CoSi₂(111) (Si-terminated)/β-Si₃N₄(0001) CSL interface with Ta in place of Co, one solute per 0.49 nm² of interface, lattice-matched at 4:1 surface cells with a 0° twist, mismatch strain of -1.2% and -1.2% taken up by Si₃N₄; PBEsol (remark: not checked against measurements; an idealized interface, with no sites tried inside the Si3N4; depends on the coverage, as the cell is narrow); segregation energy from its most stable form, off the lattice sites beside an empty Co site, in bulk CoSi2 (negative if bound) (most stable site): -0.86 eV
Mo substituting for Co at the coincidence interface of Si-terminated CoSi2(111) with Ru(0001), one solute atom per 0.86 nm², matched at 7:13 surface cells, rotated by 5.2°, Ru strained by 2% and 2%; RPBE (remark: not checked against measurements; an idealized interface, with no sites tried inside the Ru); segregation energy from its most stable form, off the lattice sites beside an empty Co site, in bulk CoSi2 (negative if bound) (most stable site): -1.59 eV
W substituting for Co at the coincidence interface of Si-terminated CoSi2(111) with Ta-terminated WC-type TaN(0001), substituting on the most open Co site, one solute atom per 0.86 nm², matched at 7:12 surface cells, rotated by 10.9°, TaN strained by -2.2% and -2.2%; r2SCAN (remark: not checked against measurements; an idealized interface, with no sites tried inside the TaN); segregation energy from its most stable form, off the lattice sites beside an empty Co site, in bulk CoSi2 (negative if bound): -1.49 eV
Co-site Mo at the Σ11 symmetric tilt grain boundary with (113) boundary plane and [11̄0] tilt axis in fluorite CoSi₂, 1 solute atom per 0.94 nm²; PBEsol (remark: not checked against measurements); segregation energy from its most stable form, off the lattice sites beside an empty Co site, in bulk CoSi2 (negative if bound) (most stable site): -1.57 eV